Calculated properties

At the MEAM (force field) level, NiCoFe [P3m1, #156] (+3% uniaxial strain along [0001], other dimensions held) shows an energy relative to the unstrained cell of 9.880 meV/atom and a uniaxial stress, positive in tension of 9.018 GPa. According to PBEsol+D4, cubic AlLaO3 [Pm-3m, #221] (-3% uniaxial strain along [001]) has an energy relative to the unstrained cell of 9.866 meV/atom and a uniaxial stress, positive in tension of -10.19 GPa. According to PET-MAD-S 1.6 (machine-learned potential), W4MoN5 [Cm] (-1% uniaxial strain along [100]) has an energy relative to the unstrained cell of 1.092 meV/atom and a uniaxial stress, positive in tension of -3.455 GPa. At the PET-OMAD-S (machine-learned potential) level, a sheet of Mo3SSe3Te2 (+1% biaxial strain in its plane) shows an energy relative to the unstrained cell of 2.349 meV/atom and a mean in-plane stress, positive in tension of 1.189 N/m. According to GGA-PBE, cubic TiSrO3 (-4.5% biaxial strain in the (001) plane) has an energy relative to the unstrained cell of 64.13 meV/atom and a mean in-plane stress, positive in tension of -20.22 GPa. According to revTPSS, MoW2Ge3Si3 [I4mm, #107] (+2% biaxial strain in the (001) plane, other dimensions held) has an energy relative to the unstrained cell of 17.66 meV/atom and a mean in-plane stress, positive in tension of 9.668 GPa. According to PBE+D3(BJ), Bi3Te2Se [P3m1, #156] (+1% biaxial strain in the (0001) plane) has an energy relative to the unstrained cell of 1.341 meV/atom and a mean in-plane stress, positive in tension of 0.662 GPa. According to PET-MAD-S 1.6 (machine-learned potential), TiWO4 [Cmmm, #65] (+3% uniaxial strain along [010], other dimensions held) has an energy relative to the unstrained cell of 13.46 meV/atom and a uniaxial stress, positive in tension of 12.66 GPa. According to PBE+D3(BJ), ordered WS0.75Se1.25 [P3m1, #156] (+3% biaxial strain in the (0001) plane, other dimensions held) has an energy relative to the unstrained cell of 25.47 meV/atom and a mean in-plane stress, positive in tension of 6.997 GPa. According to SevenNet-0 (machine-learned potential), NbYBa2O6 [Fm-3m, #225] (+1.5% biaxial strain in the (110) plane) has an energy relative to the unstrained cell of 5.039 meV/atom and a mean in-plane stress, positive in tension of 3.336 GPa. According to GGA-PBEsol, TeSe5 [C2, #5] (+1.5% biaxial strain in the (010) plane) has an energy relative to the unstrained cell of 2.421 meV/atom and a mean in-plane stress, positive in tension of 1.056 GPa. According to GGA-PBEsol, Cd3Se2Te [Cmc21] (-3.6% uniaxial strain along [100], other dimensions held) has an energy relative to the unstrained cell of 8.606 meV/atom and a uniaxial stress, positive in tension of -2.594 GPa. At the r2SCAN meta-GGA level, zinc-blende ZnS [F-43m] (-2.4% uniaxial strain along [110], other dimensions held) shows an energy relative to the unstrained cell of 5.565 meV/atom and a uniaxial stress, positive in tension of -3.480 GPa. At the revPBE+D3(BJ) level, Sb2S3 [C2/m, #12] (-1.5% uniaxial strain along [100]) shows an energy relative to the unstrained cell of 0.650 meV/atom and a uniaxial stress, positive in tension of -0.637 GPa. At the SevenNet-0 (machine-learned potential) level, a sheet of BiTeCl (-1.6% uniaxial strain along a shortest lattice vector) shows an energy relative to the unstrained cell of 0.776 meV/atom and a uniaxial stress, positive in tension of -0.285 N/m. According to Buckingham (force field), TiO2-II [Pbcn] (+2.4% biaxial strain in the (010) plane) has an energy relative to the unstrained cell of 13.25 meV/atom and a mean in-plane stress, positive in tension of 8.683 GPa.